Simulation summary

Calculations on an In atom (neighbours O at 2.06, 2.15, 2.20, 2.37 and 2.37 Å; nearest metal Ga at 3.30 Å; 4.27 Å from the defect) at an O vacancy (charge +1; the missing O was bonded to 1 In and 2 Zn; nearest metals Zn at 1.9 Å, Zn at 2.0 Å, In at 2.7 Å, Ga at 3.6 Å and Zn at 3.6 Å) in a-InGaZnO4 (cooling rate 270 K/ps) with LAK on r2SCAN geometries (remark: a learned potential made the glass; this form is never the stable one in HSE06) yield a net s spin on the atom (in its PAW sphere) of 0.002 electrons, a net p spin on the atom (in its PAW sphere) of 0.000 electrons and a net d spin on the atom (in its PAW sphere) of 0.000 electrons.
Calculations on a Ga atom (neighbours O at 1.83, 1.86, 1.88 and 1.89 Å; nearest metal Ga at 2.85 Å; 1.79 Å from the defect) at an O vacancy (charge +1; the missing O was bonded to 3 Ga; nearest metals Ga at 1.8 Å, Ga at 1.8 Å, Ga at 1.9 Å, Ga at 3.4 Å and Ga at 3.5 Å) in Ga2O3 with an amorphous structure with r2SCAN meta-GGA (remark: a learned potential made the glass; this form is never the stable one in HSE06) yield a net s spin on the atom (in its PAW sphere) of 0.002 electrons, a net p spin on the atom (in its PAW sphere) of 0.004 electrons and a net d spin on the atom (in its PAW sphere) of 0.006 electrons.